Simulation summary

Formula  System  Theory  Remark  E$_f$ per adsorbate at 3.4 nm⁻² (average, referenced to CH$_4$(g) and H$_2$(g)) [eV]
adlayer of MeCp on Al-terminated D023-ZrAl3(110)  periodic surface cell of 1.47 square nanometres  r2SCAN+rVV10//rev-vdW-DF2  not checked against measurements; lies above a mixture of thinner and denser layers in rev-vdW-DF2  6.50